Calculated properties

NiPd2Zn in #225, (102)-oriented surface | r2SCAN | vacuum work function 4.49 eV
LuFeGe2 in #63, (170)-oriented surface, NM calculation | PBEsol | vacuum work function 4.38 eV
La4GdO7 in #166, (01-18)-oriented surface | r2SCAN | vacuum work function 2.25 eV
Y3FeNi in #12, (20-1)-oriented surface | r2SCAN | vacuum work function 2.83 eV
SmGdCrNiSi4 in #59, (102)-oriented surface | r2SCAN | vacuum work function 3.26 eV
MnGa4 in #229, (411)-oriented surface | r2SCAN | vacuum work function 4.18 eV
BiSb in Pmma, (012) surface | r²SCAN+D4 | vacuum work function 4.26 eV
Nb2VMn3 in #166, (20-25)-oriented surface | r2SCAN | vacuum work function 3.84 eV